Calculated properties

formula & symmetry & case & functional & remark & result \\
\hline
CeFN & R-3m, rhombohedral & on the lattice of ThNF & DFT (PBEsol) & - & directionally averaged hole effective mass (harmonic mean) 1.562 m_0; Voigt–Reuss–Hill shear modulus 42.25 GPa; polycrystalline Young's modulus (Hill) 102.9 GPa; second-order elastic constant C11 149.6 GPa; second-order elastic constant C12 50.69 GPa \\
AlH3 & R-3c & at 10 GPa & DFT-LDA & - & directionally averaged hole effective mass (harmonic mean) 0.672 m_0 \\
ordered Rb0.5K0.5CO & Cmcm, orthorhombic & -3% uniaxial strain along [010] & r2SCAN meta-GGA & doubtful & directionally averaged hole effective mass (harmonic mean) 2.418 m_0 \\
ordered AlSb0.875As0.125 & Fmm2, orthorhombic & - & r2SCAN meta-GGA & - & directionally averaged hole effective mass (harmonic mean) 0.207 m_0; Voigt–Reuss–Hill shear modulus 33.63 GPa; polycrystalline Young's modulus (Hill) 84.53 GPa; Poisson's ratio νH in the Hill approximation 0.257; empirically estimated Vickers hardness 5.079 GPa \\
BeTe & F-43m & +1.6% biaxial strain in the (111) plane & r2SCAN meta-GGA & - & directionally averaged hole effective mass (harmonic mean) 0.298 m_0; E_strain 5.021 meV atom⁻¹; average of the two in-plane principal stresses (tension taken as positive) 2.157 GPa \\
ordered Zr0.5Ti0.5GeO4 & I-4, tetragonal & +1.2% biaxial strain in the (001) plane & optB88-vdW & doubtful & directionally averaged hole effective mass (harmonic mean) 1.113 m_0 \\
HP1-S2Si & P21/c, monoclinic & - & vdW-DF-C09 & - & directionally averaged hole effective mass (harmonic mean) 1.337 m_0 \\
C20H10N2 & P-1, triclinic & at 6 GPa & DFT-LDA & doubtful & directionally averaged hole effective mass (harmonic mean) 2.120 m_0 \\
LiGaSe2 & P-4m2 & - & r2SCAN meta-GGA & doubtful & directionally averaged hole effective mass (harmonic mean) 0.523 m_0 \\
CdSnTe4Zn2 & I-4, tetragonal & - & GLLB-SC & - & directionally averaged hole effective mass (harmonic mean) 0.527 m_0 \\
CsMnBr3 & P63/mmc & - & DFT (PBEsol) & not the ground state; doubtful & directionally averaged hole effective mass (harmonic mean) 1.091 m_0 \\
AgGaS2 & I-42d, tetragonal & on the lattice of AgGaSe2 & GLLB-SC & - & directionally averaged hole effective mass (harmonic mean) 0.540 m_0 \\